## ZrPtAl (space group Pnma)
r²SCAN results
principal component of the electric field gradient at the platinum site: -9.91 ×10²¹ V/m²
platinum electric field gradient (EFG) asymmetry parameter: 0.95

## TaNb₄S₈ (space group P6₃/mmc, hexagonal)
r²SCAN results
principal component of the electric field gradient at the tantalum site: -14.5 ×10²¹ V/m²
tantalum electric field gradient (EFG) asymmetry parameter: 0.70
absolute value of eQV_zz/h at the tantalum nucleus: 1109 MHz
highest Ta NQR frequency: 225 MHz

## Sc₈IrGa₂ (space group C2/m, monoclinic)
r²SCAN results
principal component of the electric field gradient at the iridium site: 15.5 ×10²¹ V/m²
iridium electric field gradient (EFG) asymmetry parameter: 0.83
absolute value of eQV_zz/h at the iridium nucleus: 306 MHz
highest Ir NQR frequency: 170 MHz

## CaFeIrP₂ (space group I4̄m2, tetragonal)
r²SCAN results
principal component of the electric field gradient at the iridium site: 7.54 ×10²¹ V/m²
iridium electric field gradient (EFG) asymmetry parameter: 0.01
absolute value of eQV_zz/h at the iridium nucleus: 149 MHz
highest Ir NQR frequency: 74.4 MHz

## V₄AuInC₂ (space group P6̄m2, hexagonal)
r²SCAN results
principal component of the electric field gradient at the carbon site: 0.07 ×10²¹ V/m²

## LaPt2Al3 (space group P6/mmm)
r²SCAN results
principal component of the electric field gradient at the platinum site: -12.3 ×10²¹ V/m²
platinum electric field gradient (EFG) asymmetry parameter: 0.00

## YHgTe₂ (space group P1̄, triclinic)
r2SCAN+rVV10 results
principal component of the electric field gradient at the mercury site: -60.8 ×10²¹ V/m²
mercury electric field gradient (EFG) asymmetry parameter: 0.15
absolute value of eQV_zz/h at the mercury nucleus: 569 MHz
highest Hg NQR frequency: 286 MHz

## Y₅Cu₂Sn (space group I4/mcm, tetragonal)
r²SCAN results
principal component of the electric field gradient at the copper site: -2.74 ×10²¹ V/m²
copper electric field gradient (EFG) asymmetry parameter: 0.70
absolute value of eQV_zz/h at the copper nucleus: 14.6 MHz
highest Cu NQR frequency: 7.86 MHz
principal component of the electric field gradient at the tin site: -3.78 ×10²¹ V/m²

## TbPtGa (space group Pnma, orthorhombic)
r²SCAN results
principal component of the electric field gradient at the platinum site: 28.8 ×10²¹ V/m²
platinum electric field gradient (EFG) asymmetry parameter: 0.31

## Sr₂Ni₃IrGe₄ (space group P4̄m2, tetragonal)
r²SCAN results
principal component of the electric field gradient at the iridium site: -0.63 ×10²¹ V/m²
iridium electric field gradient (EFG) asymmetry parameter: 0.00

## Ca₃EuPt₂Si₆ (space group P6/mmm, hexagonal)
r²SCAN results
principal component of the electric field gradient at the europium site: 0.10 ×10²¹ V/m²

## Hf₂Ti₄Au₃C₃ (space group C2/c, monoclinic)
r²SCAN results
principal component of the electric field gradient at the hafnium site: 6.16 ×10²¹ V/m²
hafnium electric field gradient (EFG) asymmetry parameter: 0.19
absolute value of eQV_zz/h at the hafnium nucleus: 502 MHz
highest Hf NQR frequency: 107 MHz

## Ca8Rh2Pt (space group Cm)
r²SCAN results
principal component of the electric field gradient at the platinum site: 9.12 ×10²¹ V/m²
platinum electric field gradient (EFG) asymmetry parameter: 0.53

## Li₄ScOsO₆ (space group C2, monoclinic)
r²SCAN results
principal component of the electric field gradient at the osmium site: -1.76 ×10²¹ V/m²
osmium electric field gradient (EFG) asymmetry parameter: 0.47

## Hg₂Cr₂O₈·H₂O (space group C2/c, monoclinic)
r2SCAN+rVV10 results
principal component of the electric field gradient at the mercury site: -41.0 ×10²¹ V/m²
mercury electric field gradient (EFG) asymmetry parameter: 0.02
absolute value of eQV_zz/h at the mercury nucleus: 384 MHz
highest Hg NQR frequency: 192 MHz

## La₂RhPtZn₄ (space group Amm2, orthorhombic)
r²SCAN results
principal component of the electric field gradient at the platinum site: 38.4 ×10²¹ V/m²
platinum electric field gradient (EFG) asymmetry parameter: 0.47